Calculated properties

With PBEsol, we obtain for GaPtNiCa$_{2}$ (space group Imm2) (P = 1.5 GPa) a DOS within ~0.2 eV of E$_{F}$ of 0.507 states/eV per atom. Calculations on Sn$_{2}$HfS$_{6}$ (space group R$\bar{3}$) with vdW-DF yield a bulk modulus B of 26 GPa. Calculations on AlIn$_{5}$Sb$_{3}$As$_{3}$ (space group P3m1) with PET-OMat-S (machine-learned potential) yield a shear modulus (VRH average) of 20.39 GPa, a Hill Young's modulus E$_{H}$ of 52.69 GPa, an elastic constant C$_{11}$ of 70.87 GPa, an elastic constant C$_{12}$ of 28.72 GPa, an elastic constant C$_{13}$ of 24.73 GPa and an elastic constant C$_{33}$ of 83.03 GPa. Calculations on K$_{6}$OTe$_{2}$ (space group P$\bar{3}$m1) with TASK (remark: doubtful) yield a harmonic average of the effective mass of holes over crystal directions of 3.554 m_0. Calculations on NbScO$_{4}$ (space group F$\bar{4}$3m) with vdW-DF3-opt1 yield a volume per atom of 28.3 Å³ per atom. Calculations on Ag$_{3}$LiY$_{2}$Ba$_{2}$ (space group I4mm) (-1.5% [001] uniaxial strain, lateral dimensions fixed) with SOGGA11 yield a computed band gap E$_{g}$ of 0.00 eV. With MACE-MPA-0 (machine-learned potential), we obtain for ordered Hf$_{0.5}$Zr$_{0.5}$Mo$_{2}$ (space group F$\bar{4}$3m) a formation energy of -0.15 eV atom⁻¹. With PBEsol, we obtain for PtAlSn (space group F-43m) a formation energy of -0.67 eV atom⁻¹. With HSE06, we obtain for LaNi4In (space group F-43m) a lowest q = 0 optical phonon frequency ν$_{opt}$ (minus sign if imaginary) of 91.13 cm⁻¹. With PET-OMat-S (machine-learned potential), we obtain for MgCd4Se2Te3 (space group R3m) (at 4 GPa) a volume per atom of 30.6 Å³ per atom. With HSE06, we obtain for Co$_{2}$WTa$_{3}$ (space group Fmm2) (biaxially strained by -1.5% in the (001) plane) (remark: without LO-TO splitting) an ω$_{max}$(Γ) of 376 cm⁻¹. Calculations on AgNiBa$_{2}$As$_{2}$ (space group P$\bar{6}$m2) with r2SCAN yield a DOS within ~0.2 eV of E$_{F}$ of 0.618 states/eV per atom, an intraband plasma frequency ω$_{p}$ (E ∥ ab) of 3.590 eV, an orientationally averaged ρλ figure of merit of 31.75 10⁻¹⁶ Ω m² and a resistivity–mean free path product in the basal plane of 21.20 10⁻¹⁶ Ω m².